Simulation summary

rVV10 predicts that S6TiVZr (#8) (fixed ZrTiSnS6 cell) (remark: doubtful: the gap is so narrow that the bands may be crossed or inverted) has a calculated band gap of 0.05 eV.